According to r2SCAN+SOC, InGa4Bi5 (space group I-4m2, #119) has a density of electronic states g(E) within roughly 0.2 eV on either side of the Fermi level of 0.116 states/eV per atom.
At the MGGAC level, NaBaAs (space group F-43m) shows a computed minimum direct band gap of 2.151 eV.
At the HSE06 level, AgAlSe2 (space group R-3m, #166) shows a computed minimum direct band gap of 2.142 eV. Experiment gives AgAlSe2 (chalcopyrite, I-42d) a band gap of 2.55 eV.
At the r²SCAN level, InGeTe2 (space group R-3m) (+1.5% biaxial strain in the (0001) plane) shows a volume of 28.7 Å^3/atom.